DFT results

* 4H-silicon carbide, substitutional Na impurity at the C site, 4H structure, Na relaxed to an interstitial-like position next to the vacant hexagonal carbon site, defect charge +3, 1×10²⁰ defects per cm³, excluding scattering by free carriers: PBEsol (partly with r2SCAN force constants) + T-matrix and Boltzmann transport (remark: the same calculation in r2SCAN missed its lab check on dopants that give free carriers; the defect's scattering is probably a little low; from a small supercell, whose images affect the defect strongly; rough, as a distortion around the defect is nearly unstable) 300 K lattice thermal conductivity k_⊥c 129 W m⁻¹ K⁻¹, lattice thermal conductivity along the c axis at 300 K 121 W m⁻¹ K⁻¹
* zincblende Ge0.5Si0.5, substitutional Sb impurity at the Si site, modeled as ordered, q = +1 defects at 1E20/cm³, no phonon scattering by electrons or holes: PBEsol (partly with r2SCAN force constants) + T-matrix and Boltzmann transport (remark: the same calculation in r2SCAN missed its lab check on dopants that give free carriers; the real, disordered material conducts heat much less well) κ_L (300 K, defect mass perturbation only) 53.3 W m⁻¹ K⁻¹, lattice thermal conductivity κ_L at 300 K including only the force-constant perturbation of the defect 88.8 W m⁻¹ K⁻¹
* aluminum nitride, substitutional Fe impurity at the Al site, q = +1, S = 4/2, without phonon–carrier scattering, orientational average: HSE06 (partly with r2SCAN force constants) + T-matrix and Boltzmann transport (remark: the same calculation in r2SCAN missed its lab check on dopants that give free carriers; the defect's scattering is probably a little low; leaves out scattering by the defect's spin or reorientation) phonon thermal conductivity at 300 K and a defect density of 1 × 10¹⁷ cm⁻³ 339 W m⁻¹ K⁻¹, κ_lat(300 K) at a defect concentration of 1×10¹⁸ cm⁻³ 333 W m⁻¹ K⁻¹, k_L (300 K, defect conc. 1e19 cm⁻³) 289 W m⁻¹ K⁻¹, κ_L at 300 K with 1 × 10²⁰ defects/cm³ 161 W m⁻¹ K⁻¹, κ_lat(300 K) at a defect concentration of 1×10²¹ cm⁻³ 56.3 W m⁻¹ K⁻¹
* zinc-blende AlAs (space group F-43m), Ti on Al's site, charge +1, no free-carrier scattering: HSE06 (partly with r2SCAN force constants) + T-matrix and Boltzmann transport (remark: the same calculation in r2SCAN missed its lab check on dopants that give free carriers; the defect's scattering is probably a little low) phonon thermal conductivity at 300 K and a defect density of 1 × 10¹⁷ cm⁻³ 99.9 W m⁻¹ K⁻¹, κ_lat(300 K) at a defect concentration of 1×10¹⁸ cm⁻³ 98.0 W m⁻¹ K⁻¹, k_L (300 K, defect conc. 1e19 cm⁻³) 83.9 W m⁻¹ K⁻¹, κ_L at 300 K with 1 × 10²⁰ defects/cm³ 44.1 W m⁻¹ K⁻¹, κ_lat(300 K) at a defect concentration of 1×10²¹ cm⁻³ 15.5 W m⁻¹ K⁻¹
* zinc-blende InP (space group F-43m), As on P's site, neutral, 1e20 defects/cm³: r2SCAN + T-matrix and Boltzmann transport (remark: this method missed its lab check) κ_L (300 K, defect mass perturbation only) 48.2 W m⁻¹ K⁻¹, lattice thermal conductivity κ_L at 300 K including only the force-constant perturbation of the defect 60.0 W m⁻¹ K⁻¹
* AlSb (space group F-43m), O on Sb's site, charge -1, O relaxed off the site, no free-carrier scattering, 1e20 defects/cm³: PBEsol (partly with r2SCAN force constants) + T-matrix and Boltzmann transport (remark: the same calculation in r2SCAN missed its lab check on dopants that give free carriers) κ_L (300 K, defect mass perturbation only) 26.7 W m⁻¹ K⁻¹
* gallium arsenide, substitutional La impurity at the Ga site, charge q = 0, with off-site relaxation of La: HSE06 (partly with r2SCAN force constants) + T-matrix and Boltzmann transport (remark: the same calculation in r2SCAN missed its lab check; from a small supercell, whose images affect the defect strongly; rough, as an atom is too loosely held to be harmonic) phonon thermal conductivity at 300 K and a defect density of 1 × 10¹⁷ cm⁻³ 46.0 W m⁻¹ K⁻¹, κ_lat(300 K) at a defect concentration of 1×10¹⁸ cm⁻³ 44.4 W m⁻¹ K⁻¹, k_L (300 K, defect conc. 1e19 cm⁻³) 36.1 W m⁻¹ K⁻¹, κ_L at 300 K with 1 × 10²⁰ defects/cm³ 17.2 W m⁻¹ K⁻¹, κ_lat(300 K) at a defect concentration of 1×10²¹ cm⁻³ 4.92 W m⁻¹ K⁻¹
* ZnInGaO4 (space group R3m), Fe on Zn's site, ordered model, charge +2, 4 unpaired electrons, no free-carrier scattering, 1e20 defects/cm³, averaged over directions: r2SCAN + T-matrix and Boltzmann transport (remark: this method missed its lab check on dopants that give free carriers; leaves out scattering by the defect's spin or reorientation; the real, disordered material conducts heat much less well) κ_L (300 K, defect mass perturbation only) 24.7 W m⁻¹ K⁻¹
* silicon: r2SCAN + Boltzmann transport (3- and 4-phonon scattering) (remark: only informally compared with measurements) κ_L (300 K, isotopically pure) 175 W m⁻¹ K⁻¹
* boron nitride (space group No. 216), substitutional Cl impurity at the N site, 1 × 10²⁰ cm⁻³ defects in the +1 charge state, 1 unpaired electron each, excluding scattering by free carriers: PBEsol (partly with r2SCAN force constants) + T-matrix and Boltzmann transport (remark: the same calculation in r2SCAN missed its lab check on dopants that give free carriers; leaves out scattering by the defect's spin or reorientation; rough, as a distortion around the defect is nearly unstable; rough, as it relaxed to another structure than r2SCAN's; that move may be an artifact of one k-point) κ_L (300 K, defect mass perturbation only) 515 W m⁻¹ K⁻¹
* carbon (space group No. 227), substitutional Ag dopant, charge q = 0, 2S = 3, n_def = 1×10²⁰ cm⁻³: HSE06 (partly with r2SCAN force constants) + T-matrix and Boltzmann transport (remark: the same calculation in r2SCAN missed its lab check; leaves out scattering by the defect's spin or reorientation; from a small supercell, whose images affect the defect strongly) κ_L (300 K, defect mass perturbation only) 580 W m⁻¹ K⁻¹, lattice thermal conductivity κ_L at 300 K including only the force-constant perturbation of the defect 893 W m⁻¹ K⁻¹
* gallium nitride, substitutional As impurity at the Ga site, 1E20 defects/cc, defect charge +2, free-carrier scattering off: PBEsol (partly with r2SCAN force constants) + T-matrix and Boltzmann transport (remark: the same calculation in r2SCAN missed its lab check on dopants that give free carriers; the defect's scattering is probably a little low) 300 K lattice thermal conductivity k_⊥c 171 W m⁻¹ K⁻¹, lattice thermal conductivity along the c axis at 300 K 163 W m⁻¹ K⁻¹